First-principles data

r2SCAN run on SnO₂ (tetragonal, P42/mnm) with 4.17% V occupancy of the Sn site (1.1×10²¹ cm⁻³), regularly spaced neutral dopants, constrained to the pristine r2SCAN cell, no SO coupling (remark: not checked against measurements) finished: mean energy of the lowest majority-spin V d level in the conduction band (above the valence band edge) = 2.28 eV, bottom of the lowest majority-spin V d level in the conduction band (above the valence band edge) = 2.14 eV, top of the lowest majority-spin V d level in the conduction band (above the valence band edge) = 2.41 eV, filling of the lowest majority-spin V d level in the conduction band = 0.0 %, share on V of the lowest majority-spin V d level in the conduction band = 82 %